First-principles data

IrGa2 [Fm-3m] by r2SCAN -> net magnetic moment 0.00 μB per atom
tetragonal Ba2FeWO8 [I-4] by r2SCAN -> largest atomic moment 1.28 μB, magnetisation 0.00 T, lead of parallel spins over the best other order -1 meV per magnetic atom
monoclinic MnWO4 [P2/c] by HSE06 -> calculated least direct gap 3.63 eV, density 7.23 g/cm³, energy above competing phases -82 meV/atom [experiment: density = 7.234 g/cm³ (huebnerite, calculated from lattice constants, X-ray cell)]
rhombohedral KB4N4 [R-3m] by r2SCAN+rVV10 -> formation energy -1.20 eV per atom
trigonal Hf2Ru5Ga2 [P-3m1] by r2SCAN -> shear modulus 89 GPa, Young's modulus 235 GPa
monoclinic La7PmBi7IO32 [P2] by r2SCAN (remark: 4f moments left out) -> net magnetic moment 0.00 μB per atom
orthorhombic LaRhO3, elements: metals by HSE06 -> energy of the cheapest swap of two unlike atoms 4.54 eV
cubic Th3P4 [I-43d] by r2SCAN -> shear modulus 60 GPa, Young's modulus 153 GPa
cubic WO3 [P213] by r2SCAN+U -> shear modulus 30 GPa, Young's modulus 82 GPa
Mg4CdTe5 [I-4] by r2SCAN -> bulk modulus 38 GPa
GdMgSn [I4/mmm], (110) surface by r2SCAN -> surface energy 0.98 J/m²
TlGaF6 [R-3] by r2SCAN+rVV10 -> density 6.29 g/cm³, energy above competing phases 26 meV/atom, cohesive energy 3.82 eV/atom
monoclinic Zr3O3N2 [Cm], He(i) defect by r2SCAN -> binding energy of one added He atom -0.28 eV, volume that one added He atom takes up 0.9 Å³, change of the cell's net moment with one He atom added 0.00 μB
LiGdGe30Te24Se8 [Cm] by HSE06 -> calculated band gap 0.52 eV
(0 0 1)-oriented tetragonal Sc2Hf3CN4 surface [I4/mmm] by the study of adsorption in HSE06+D4 (starting from r2SCAN's structures) -> adsorption energy of H by HSE06+D4 0.33 eV
cubic PtAu7 [Fm-3m] by r2SCAN -> net magnetic moment 0.00 μB per atom
monoclinic NaMg2Al2SbTe4 [Cm] by r2SCAN+rVV10 -> formation energy -0.73 eV per atom
SrCaYTaO6 [P-1] by HSE06 -> calculated band gap 5.56 eV
monoclinic BeThN2 [P21] by r2SCANh -> volume 12.9 Å³ per atom
(3 3 1)-oriented cubic Sc2Ge2O7 surface [Fd-3m] by r2SCAN (remark: may be polar) -> surface energy 1.60 J/m²
trigonal HfSeS [P3m1], Cl(S) defect by the study of a defect (r2SCAN+rVV10, against HSE06's band edges) -> defect's formation energy in mid-gap, under the growth that favours it -0.15 eV
monoclinic CsIr(SO4)2 [C2/m] by HSE06 -> calculated least direct gap 3.74 eV, density 4.64 g/cm³
monoclinic PtTi5O12 [P2/c] by r2SCAN+U -> bulk modulus 234 GPa
(0 0 1)-oriented triclinic Ba6VMo5O24 surface [P-1], on: anion by r2SCAN+U -> adsorption energy of H on an anion -2.68 eV
orthorhombic Ba2ZrO3 [Immm] by r2SCAN -> net magnetic moment 0.00 μB per atom
orthorhombic MoSi2 [Fddd] by r2SCAN -> density 6.33 g/cm³, cohesive energy 5.37 eV/atom, states at Fermi level 0.106 per eV per atom [experiment: MoSi2 (I4/mmm): density = 6310 kg/m³ (294 K)]
(10-14)-oriented hexagonal Ta4CN3 surface [P63/mmc] by PBEsol -> work function 3.91 eV
monoclinic SrLa2Cu2ZnTe3Se3 [Cm] by r2SCAN -> electronic permittivity by r2SCAN 8.13
cubic NpAl3 [Pm-3m] by r2SCAN -> spin polarisation of the current, negative for the minority spin 0.00 %, lowest plasma frequency of any direction 3.63 eV, highest plasma frequency of any direction 3.63 eV, resistivity times mean free path 17.7 10⁻¹⁶ Ω m², resistivity times mean free path, along the best axis 17.7 10⁻¹⁶ Ω m², resistivity times mean free path, along the worst axis 17.7 10⁻¹⁶ Ω m²
monoclinic LiCa4GaAs2Te3 [P21/c] by r2SCAN+rVV10 -> net magnetic moment 0.00 μB per atom
monoclinic Lu16Zr15O51(PO4)N [Pm] by r2SCAN -> net magnetic moment 0.00 μB per atom
(1 1 1)-oriented cubic ScAg12 surface [Im-3] by r2SCAN -> work function 4.19 eV